Compound, Space group, System, Theory, Remark, Result
Ta2W4Ga7B, C2, -, PET-OMAD-S (machine-learned potential), -, formation energy 0.24 eV atom⁻¹
RuCuAl3, I4mm, "neutral interstitial O, 25-atom host supercell", PBEsol, -, DOS within ~0.4 eV of EF 0.276 states/eV per atom
FrLiWO4, I-4, "Ni dopant on a Li site, 1 of 4 replaced", r2SCAN0, -, computed largest gap near EF 3.015 eV; computed HOMO-LUMO gap 3.015 eV; total spin magnetic moment of the cell 1 Bohr magnetons; max. atomic spin moment ms 0.982 Bohr magnetons
Cu4ZnCdGe2Te8, C2, -, PET-MAD-S 1.6 (machine-learned potential), -, V/N 28.0 Å³/atom
Sr6SeTe5, C2/m, -, HSE12s, -, computed Eg^dir 3.055 eV; directional harmonic mean hole mass ⟨1/mh*⟩⁻¹ 0.381 m0
Sc6Se5, C2/m, -, r²SCAN, -, minimum atomic pair distance r_min 2.688 angstrom
Na2BiInSe4, P2/m, "neutral missing Na atom (site 2 of 2), 32-atom supercell, elemental reference states", r²SCAN, -, ΔEf 3.03 eV
ScZrSi, P4/nmm, "neutral Sc-on-Zr antisite, 24-atom cell", vdW-DF2, -, DOS within ~0.4 eV of EF 0.807 states/eV per atom
Y2GeCl2, R-3m, "sheet, 2L", HSE12s, -, computed band gap 0.48 eV
CaPt3Al2, P6/mmm, "neutral Ca interstitial, 36-atom cell, from the pure elements", r2SCAN+SOC, doubtful: it includes the strain energy of another functional's geometry, ΔEf 0.08 eV
Mo2CoB2, Immm, "(100) surface, 6.3 Å film", HSE06, doubtful: it includes the strain energy of another functional's geometry, γ_surf 4.25 J m-2
NiFe2Se4, C2/m, -, HSE06, doubtful, max. atomic spin moment ms 3.273 Bohr magnetons
AuAg2(100) surface, Immm, 7.1 Å thin film, r2SCAN+SOC, doubtful, DOS within ~0.2 eV of EF 0.381 states/eV per atom
PdNi3, C2/m, "(010) surface, 3.9 Å film", PBEsol+DMFT, -, largest screened d-shell local moment in the paramagnetic phase 0.740 Bohr magnetons; instantaneous d-shell moment (maximum over sites) 1.044 Bohr magnetons; quasiparticle mass enhancement 1/Z 4.438
La3V2N6(101) surface, I4/mmm, 3.8 Å thin film, r2SCAN+SOC, -, computed band gap 0.00 eV
CaYSc2Se4, P2/m, "Pb dopant on a Ca site, 1 of 4 replaced", PET-MAD-S 1.6 (machine-learned potential), -, substitution energy 3.78 eV